DFT results

Within r²SCAN, Pb6Sn2TeS3Se4 [Cm] is found to have a ΔE_mix vs. R-3m Pb3SnS2Se2 and R-3m Pb3SnTe2Se2 of 5.676 meV atom⁻¹.